First-principles data

rev-vdW-DF2 run on CH2CCCH2CHC on the (211) surface of iridium finished: adsorbate net charge from Bader charge analysis = -0.59 e, ΔΦ upon adsorption (1 adsorbate per 1.09 nm²) = -0.75 eV, largest harmonic frequency of the adsorbed species = 3101 cm^-1